## reaction Ni(iPr-amd)2(g) + 1/3 Si3H8(g) → NiSi(s) + 2 CH3CH(CH3)NCHCH3(g) + 4/3 CH3CCH(g) + 2 HCN(g) + 11/3 H2(g), iPr-amd: N,N'-diisopropylacetamidinate
rev-vdW-DF2 results
remark: this method missed its lab check, putting depositions too far uphill
ΔE_elec of reaction: 5.66 eV
reaction Gibbs energy at 200 °C with all gaseous species at partial pressures of 1 bar: -0.89 eV
reaction Gibbs energy at 300 °C with all gaseous species at partial pressures of 1 bar: -2.04 eV
reaction Gibbs energy at 400 °C with all gaseous species at partial pressures of 1 bar: -3.19 eV

## reaction Cu(acac)2(g) + 2 AlH3(N(CH3)3)(g) → Cu(s) + 2 AlH2(acac)(g) + 2 N(CH3)3(g) + H2(g), acac: acetylacetonate
r2SCAN+rVV10//rev-vdW-DF2 results
remark: this method missed its lab check, putting depositions too far uphill
ΔE_elec of reaction: -3.17 eV
reaction Gibbs energy at 200 °C with all gaseous species at partial pressures of 1 bar: -4.59 eV
reaction Gibbs energy at 300 °C with all gaseous species at partial pressures of 1 bar: -4.86 eV
reaction Gibbs energy at 400 °C with all gaseous species at partial pressures of 1 bar: -5.13 eV

## reaction Co(acac)2(g) + 16/3 O3(g) → Co(s) + 10 CO2(g) + 7 H2(g), acac: acetylacetonate
r2SCAN+rVV10//rev-vdW-DF2 results
remark: this method missed its lab check, putting depositions too far uphill
ΔE_elec of reaction: -38.50 eV
reaction Gibbs energy at 200 °C with all gaseous species at partial pressures of 1 bar: -46.07 eV
reaction Gibbs energy at 300 °C with all gaseous species at partial pressures of 1 bar: -47.41 eV
reaction Gibbs energy at 400 °C with all gaseous species at partial pressures of 1 bar: -48.75 eV

## reaction 2 MoCl4(g) + 8/3 (CH3)2NNH2(g) → Mo2N(s) + 8/3 CH3NCH2(g) + 5/6 N2(g) + 8 HCl(g)
optB88-vdW//rev-vdW-DF2 results
remark: this method missed its lab check, putting depositions too far uphill
ΔE_elec of reaction: 1.66 eV
reaction Gibbs energy at 200 °C with all gaseous species at partial pressures of 1 bar: -3.75 eV
reaction Gibbs energy at 300 °C with all gaseous species at partial pressures of 1 bar: -4.66 eV
reaction Gibbs energy at 400 °C with all gaseous species at partial pressures of 1 bar: -5.58 eV

## the reaction 2 WOCl4(g) + 3/2 Si2H6(g) → W(s) + WO2Cl2(g) + 3 SiCl2(g) + 9/2 H2(g)
RPBE//rev-vdW-DF2 results
remark: this method missed its lab check, putting depositions too far uphill
ΔE_elec of reaction: 1.02 eV
reaction Gibbs energy at 200 °C with all gaseous species at partial pressures of 1 bar: -2.47 eV
reaction Gibbs energy at 300 °C with all gaseous species at partial pressures of 1 bar: -3.12 eV
reaction Gibbs energy at 400 °C with all gaseous species at partial pressures of 1 bar: -3.78 eV

## the reaction Zr(N(CH3)2)3Cp(g) + 2/3 Si3H8(g) → ZrSi2(s) + 3 CH3NCH2(g) + 5/2 C2H4(g) + 5/3 H2(g)
rev-vdW-DF2 results
remark: this method missed its lab check, putting depositions too far uphill
ΔE_elec of reaction: 3.51 eV
reaction Gibbs energy at 200 °C with all gaseous species at partial pressures of 1 bar: -0.45 eV
reaction Gibbs energy at 300 °C with all gaseous species at partial pressures of 1 bar: -1.21 eV
reaction Gibbs energy at 400 °C with all gaseous species at partial pressures of 1 bar: -1.97 eV

## reaction Ni(Me-amd)2(g) + 4 HCOOH(g) → Ni(s) + 4 HCN(g) + 8 CO(g) + 11 H2(g), Me-amd: N,N'-dimethylacetamidinate
r2SCAN+rVV10//rev-vdW-DF2 results
remark: this method missed its lab check, putting depositions too far uphill
ΔE_elec of reaction: 18.20 eV
reaction Gibbs energy at 200 °C with all gaseous species at partial pressures of 1 bar: 3.44 eV
reaction Gibbs energy at 300 °C with all gaseous species at partial pressures of 1 bar: 0.98 eV
reaction Gibbs energy at 400 °C with all gaseous species at partial pressures of 1 bar: -1.50 eV

## the reaction Ti(CH3CH(CH3)O)4(g) + 2 SiH3Cl(g) → TiSi2(s) + 4 CH3C(CH3)O(g) + 4 H2(g) + 2 HCl(g)
RPBE//rev-vdW-DF2 results
remark: this method missed its lab check, putting depositions too far uphill
ΔE_elec of reaction: 5.75 eV
reaction Gibbs energy at 200 °C with all gaseous species at partial pressures of 1 bar: 0.24 eV
reaction Gibbs energy at 300 °C with all gaseous species at partial pressures of 1 bar: -0.74 eV
reaction Gibbs energy at 400 °C with all gaseous species at partial pressures of 1 bar: -1.73 eV

## reaction Rh(acac)(cod)(g) + 1/2 CH3OH(g) → Rh(s) + cod(g) + Hacac(g) + 1/2 HCHO(g), Hacac: acetylacetone (enol), acac: acetylacetonate, cod: 1,5-cyclooctadiene
optB88-vdW//rev-vdW-DF2 results
remark: this method missed its lab check, putting depositions too far uphill
ΔE_elec of reaction: 0.57 eV
reaction Gibbs energy at 200 °C with all gaseous species at partial pressures of 1 bar: -0.45 eV
reaction Gibbs energy at 300 °C with all gaseous species at partial pressures of 1 bar: -0.65 eV
reaction Gibbs energy at 400 °C with all gaseous species at partial pressures of 1 bar: -0.84 eV

## the reaction Co(iPr-dad)2(g) + 2/3 Si3H8(g) → CoSi2(s) + 2 iPr-dad(g) + 8/3 H2(g), iPr-dad: 1,4-diisopropyl-1,4-diazabutadiene
r2SCAN+rVV10//rev-vdW-DF2 results
remark: this method missed its lab check, putting depositions too far uphill
ΔE_elec of reaction: -0.80 eV
reaction Gibbs energy at 200 °C with all gaseous species at partial pressures of 1 bar: -2.77 eV
reaction Gibbs energy at 300 °C with all gaseous species at partial pressures of 1 bar: -3.15 eV
reaction Gibbs energy at 400 °C with all gaseous species at partial pressures of 1 bar: -3.52 eV

## reaction 2 Pt(s) + SiH4(g) → Pt2Si(s) + 2 H2(g)
r2SCAN+rVV10//rev-vdW-DF2 results
remark: not checked against measurements
ΔE_elec of reaction: -2.43 eV
reaction Gibbs energy at 200 °C with all gaseous species at partial pressures of 1 bar: -2.93 eV
reaction Gibbs energy at 300 °C with all gaseous species at partial pressures of 1 bar: -3.02 eV
reaction Gibbs energy at 400 °C with all gaseous species at partial pressures of 1 bar: -3.12 eV

## the reaction 4/15 Ti5Si3(s) + TiF4(g) → 1/5 Ti5Si4(s) + 4/3 TiF3(s)
optB88-vdW//rev-vdW-DF2 results
remark: this method missed its lab check, putting depositions too far uphill
ΔE_elec of reaction: -1.86 eV
reaction Gibbs energy at 200 °C with all gaseous species at partial pressures of 1 bar: -0.90 eV
reaction Gibbs energy at 300 °C with all gaseous species at partial pressures of 1 bar: -0.71 eV
reaction Gibbs energy at 400 °C with all gaseous species at partial pressures of 1 bar: -0.53 eV

## the reaction Ir(EtCp)(cod)(g) + AlH3(N(CH3)3)(g) → IrAl(s) + cyclo[C(CHCH3)CHCHCHCH](g) + N(CH3)3(g) + 4 C2H4(g), cod: 1,5-cyclooctadiene
optB88-vdW//rev-vdW-DF2 results
remark: this method missed its lab check, putting depositions too far uphill
ΔE_elec of reaction: 0.43 eV
reaction Gibbs energy at 200 °C with all gaseous species at partial pressures of 1 bar: -3.09 eV
reaction Gibbs energy at 300 °C with all gaseous species at partial pressures of 1 bar: -3.80 eV
reaction Gibbs energy at 400 °C with all gaseous species at partial pressures of 1 bar: -4.50 eV

## reaction Ru(EtCp)(dmpd)(g) + 38/3 O3(g) → Ru(s) + 14 CO2(g) + 10 H2O(g), dmpd: 2,4-dimethylpentadienyl
r2SCAN+rVV10//rev-vdW-DF2 results
remark: this method missed its lab check, putting depositions too far uphill
ΔE_elec of reaction: -100.50 eV
reaction Gibbs energy at 200 °C with all gaseous species at partial pressures of 1 bar: -106.93 eV
reaction Gibbs energy at 300 °C with all gaseous species at partial pressures of 1 bar: -108.38 eV
reaction Gibbs energy at 400 °C with all gaseous species at partial pressures of 1 bar: -109.80 eV

## the reaction 19 TaN(s) + Ta(N(CH3)2)5(g) → 4 Ta5N6(s) + 5/2 C(s) + 15/2 CH4(g)
RPBE//rev-vdW-DF2 results
remark: this method missed its lab check, putting depositions too far uphill
ΔE_elec of reaction: -7.73 eV
reaction Gibbs energy at 200 °C with all gaseous species at partial pressures of 1 bar: -12.85 eV
reaction Gibbs energy at 300 °C with all gaseous species at partial pressures of 1 bar: -13.75 eV
reaction Gibbs energy at 400 °C with all gaseous species at partial pressures of 1 bar: -14.63 eV

## reaction Cu(hfac)(vtms)(g) + 7/2 [AlH(CH3)2]2(g) → CuAl2(s) + Al(hfac)(CH3)2(g) + 4 Al(CH3)3(g) + vtms(g) + 7/2 H2(g), hfac: hexafluoroacetylacetonate, vtms: vinyltrimethylsilane, SiC5H12
RPBE//rev-vdW-DF2 results
remark: this method missed its lab check, putting depositions too far uphill
ΔE_elec of reaction: -0.39 eV
reaction Gibbs energy at 200 °C with all gaseous species at partial pressures of 1 bar: -4.08 eV
reaction Gibbs energy at 300 °C with all gaseous species at partial pressures of 1 bar: -4.79 eV
reaction Gibbs energy at 400 °C with all gaseous species at partial pressures of 1 bar: -5.50 eV

## the reaction MoO2(acac)2(g) + 7 CH3OH(g) → Mo(s) + 13/2 CO2(g) + 21/2 CH4(g), acac: acetylacetonate
rev-vdW-DF2 results
remark: this method missed its lab check, putting depositions too far uphill
ΔE_elec of reaction: -5.60 eV
reaction Gibbs energy at 200 °C with all gaseous species at partial pressures of 1 bar: -11.62 eV
reaction Gibbs energy at 300 °C with all gaseous species at partial pressures of 1 bar: -12.71 eV
reaction Gibbs energy at 400 °C with all gaseous species at partial pressures of 1 bar: -13.79 eV

## reaction 5 AlH3(N(CH3)3)(g) + ZrBr4(g) → ZrAl3(s) + 2 AlHBr2(g) + 5 N(CH3)3(g) + 13/2 H2(g)
RPBE//rev-vdW-DF2 results
remark: this method missed its lab check, putting depositions too far uphill
ΔE_elec of reaction: -0.67 eV
reaction Gibbs energy at 200 °C with all gaseous species at partial pressures of 1 bar: -5.40 eV
reaction Gibbs energy at 300 °C with all gaseous species at partial pressures of 1 bar: -6.31 eV
reaction Gibbs energy at 400 °C with all gaseous species at partial pressures of 1 bar: -7.22 eV

## reaction MoOCl4(g) + Si2Cl6(g) + 6 H2(g) → MoSi2(s) + 10 HCl(g) + H2O(g)
r2SCAN+rVV10//rev-vdW-DF2 results
remark: this method missed its lab check, putting depositions too far uphill
ΔE_elec of reaction: 3.76 eV
reaction Gibbs energy at 200 °C with all gaseous species at partial pressures of 1 bar: 1.71 eV
reaction Gibbs energy at 300 °C with all gaseous species at partial pressures of 1 bar: 1.25 eV
reaction Gibbs energy at 400 °C with all gaseous species at partial pressures of 1 bar: 0.80 eV

## reaction 5 Ti(N(CH3)2)2Cl2(g) + 22 SiHCl3(g) → Ti5Si3(s) + 19 SiCl4(g) + 10 CH3NCH2(g) + 16 H2(g)
RPBE//rev-vdW-DF2 results
remark: this method missed its lab check, putting depositions too far uphill
ΔE_elec of reaction: 16.80 eV
reaction Gibbs energy at 200 °C with all gaseous species at partial pressures of 1 bar: 5.57 eV
reaction Gibbs energy at 300 °C with all gaseous species at partial pressures of 1 bar: 3.70 eV
reaction Gibbs energy at 400 °C with all gaseous species at partial pressures of 1 bar: 1.80 eV

## reaction 2 NiCp(NO)(g) + 3 Al(CH3)3(g) → Ni2Al3(s) + 2 CpH(g) + HCN(g) + 2 CO(g) + 1/2 N2(g) + 6 CH4(g)
rev-vdW-DF2 results
remark: this method missed its lab check, putting depositions too far uphill
ΔE_elec of reaction: -5.98 eV
reaction Gibbs energy at 200 °C with all gaseous species at partial pressures of 1 bar: -9.45 eV
reaction Gibbs energy at 300 °C with all gaseous species at partial pressures of 1 bar: -10.14 eV
reaction Gibbs energy at 400 °C with all gaseous species at partial pressures of 1 bar: -10.81 eV

## reaction NbCp(CO)4(g) + 4 SiH3Cl(g) → NbSi2(s) + 2 SiH2Cl2(g) + 5/3 CH3CCH(g) + 4 CO(g) + 19/6 H2(g)
RPBE//rev-vdW-DF2 results
remark: this method missed its lab check, putting depositions too far uphill
ΔE_elec of reaction: 3.52 eV
reaction Gibbs energy at 200 °C with all gaseous species at partial pressures of 1 bar: -0.58 eV
reaction Gibbs energy at 300 °C with all gaseous species at partial pressures of 1 bar: -1.37 eV
reaction Gibbs energy at 400 °C with all gaseous species at partial pressures of 1 bar: -2.16 eV

## reaction Ti(C6H6)2(g) + NH3(g) → TiN(s) + 2 C6H6(g) + 3/2 H2(g)
r2SCAN+rVV10//rev-vdW-DF2 results
remark: this method missed its lab check, putting depositions too far uphill
ΔE_elec of reaction: -2.85 eV
reaction Gibbs energy at 200 °C with all gaseous species at partial pressures of 1 bar: -3.91 eV
reaction Gibbs energy at 300 °C with all gaseous species at partial pressures of 1 bar: -4.07 eV
reaction Gibbs energy at 400 °C with all gaseous species at partial pressures of 1 bar: -4.23 eV

## reaction TiI4(g) + 7/3 SiH3CH3(g) → TiSi(s) + 4/3 SiI3CH3(g) + 3 H2(g) + CH4(g)
optB88-vdW//rev-vdW-DF2 results
remark: this method missed its lab check, putting depositions too far uphill
ΔE_elec of reaction: -0.09 eV
reaction Gibbs energy at 200 °C with all gaseous species at partial pressures of 1 bar: -0.94 eV
reaction Gibbs energy at 300 °C with all gaseous species at partial pressures of 1 bar: -1.10 eV
reaction Gibbs energy at 400 °C with all gaseous species at partial pressures of 1 bar: -1.28 eV

## reaction 2 Ru(Me-amd)2(CO)2(g) + 3 SiH4(g) → Ru2Si3(s) + 4 CH3NCCH2(g) + 2 C2H4(g) + 4 CO(g) + 4 H2(g) + 4 NH3(g), Me-amd: N,N'-dimethylacetamidinate
r2SCAN+rVV10//rev-vdW-DF2 results
remark: this method missed its lab check, putting depositions too far uphill
ΔE_elec of reaction: 6.76 eV
reaction Gibbs energy at 200 °C with all gaseous species at partial pressures of 1 bar: -2.90 eV
reaction Gibbs energy at 300 °C with all gaseous species at partial pressures of 1 bar: -4.77 eV
reaction Gibbs energy at 400 °C with all gaseous species at partial pressures of 1 bar: -6.63 eV

## reaction 5 Mo(N(CH3)2)4(g) + Si3H8(g) → Mo5Si3(s) + 14 HN(CH3)2(g) + 6 CH3NCH2(g)
r2SCAN+rVV10//rev-vdW-DF2 results
remark: this method missed its lab check, putting depositions too far uphill
ΔE_elec of reaction: -4.69 eV
reaction Gibbs energy at 200 °C with all gaseous species at partial pressures of 1 bar: -14.54 eV
reaction Gibbs energy at 300 °C with all gaseous species at partial pressures of 1 bar: -16.62 eV
reaction Gibbs energy at 400 °C with all gaseous species at partial pressures of 1 bar: -18.66 eV

## reaction 0.1071 Mo5Si3(s) + SiH3Cl(g) → 0.5357 MoSi2(s) + 1/4 SiCl4(g) + 3/2 H2(g)
r2SCAN+rVV10//rev-vdW-DF2 results
remark: not checked against measurements
ΔE_elec of reaction: -0.62 eV
reaction Gibbs energy at 200 °C with all gaseous species at partial pressures of 1 bar: -0.92 eV
reaction Gibbs energy at 300 °C with all gaseous species at partial pressures of 1 bar: -0.98 eV
reaction Gibbs energy at 400 °C with all gaseous species at partial pressures of 1 bar: -1.04 eV

## the reaction TaI5(g) + (CH3)3CNH2(g) → TaN(s) + 1/4 CH3C(CH2)CH3(g) + CH2CCH2(g) + 5 HI(g)
rev-vdW-DF2 results
remark: this method missed its lab check, putting depositions too far uphill
ΔE_elec of reaction: 4.50 eV
reaction Gibbs energy at 200 °C with all gaseous species at partial pressures of 1 bar: 0.88 eV
reaction Gibbs energy at 300 °C with all gaseous species at partial pressures of 1 bar: 0.29 eV
reaction Gibbs energy at 400 °C with all gaseous species at partial pressures of 1 bar: -0.30 eV

## reaction Ni(EtCp)2(g) + 3/2 AlI3(g) → NiAl(s) + 1/2 AlI(g) + 7 C2H2(g) + 4 HI(g)
optB88-vdW//rev-vdW-DF2 results
remark: this method missed its lab check, putting depositions too far uphill
ΔE_elec of reaction: 19.23 eV
reaction Gibbs energy at 200 °C with all gaseous species at partial pressures of 1 bar: 11.43 eV
reaction Gibbs energy at 300 °C with all gaseous species at partial pressures of 1 bar: 10.04 eV
reaction Gibbs energy at 400 °C with all gaseous species at partial pressures of 1 bar: 8.65 eV

## reaction Cu(acac)2(g) + 3 Al(C2H5)3(g) → CuAl(s) + 2 Al(C2H5)2(acac)(g) + 5 C2H4(g) + 5/2 H2(g), acac: acetylacetonate
r2SCAN+rVV10//rev-vdW-DF2 results
remark: this method missed its lab check, putting depositions too far uphill
ΔE_elec of reaction: -0.83 eV
reaction Gibbs energy at 200 °C with all gaseous species at partial pressures of 1 bar: -4.61 eV
reaction Gibbs energy at 300 °C with all gaseous species at partial pressures of 1 bar: -5.26 eV
reaction Gibbs energy at 400 °C with all gaseous species at partial pressures of 1 bar: -5.90 eV

## reaction ScCp2Cl(g) + 5/2 SiH3N(CH3)2(g) → ScSi(s) + 25/4 C2H4(g) + SiH3Cl(g) + 5/2 HCN(g) + 1/2 SiH4(g)
RPBE//rev-vdW-DF2 results
remark: this method missed its lab check, putting depositions too far uphill
ΔE_elec of reaction: 6.39 eV
reaction Gibbs energy at 200 °C with all gaseous species at partial pressures of 1 bar: 0.91 eV
reaction Gibbs energy at 300 °C with all gaseous species at partial pressures of 1 bar: -0.13 eV
reaction Gibbs energy at 400 °C with all gaseous species at partial pressures of 1 bar: -1.17 eV

## reaction 13/5 Ti5Si3(s) + SiHCl3(g) → 11/5 Ti5Si4(s) + 3/2 TiCl2(s) + 1/2 TiH2(s)
optB88-vdW//rev-vdW-DF2 results
remark: not checked against measurements
ΔE_elec of reaction: -3.70 eV
reaction Gibbs energy at 200 °C with all gaseous species at partial pressures of 1 bar: -2.49 eV
reaction Gibbs energy at 300 °C with all gaseous species at partial pressures of 1 bar: -2.25 eV
reaction Gibbs energy at 400 °C with all gaseous species at partial pressures of 1 bar: -2.01 eV